tetragonal HfTi4Bi4 (I4/m) | r²SCAN | site moments (Hf): 0.34 μB | site moments (Ti): 0.88 μB | site moments (Bi): -0.06 μB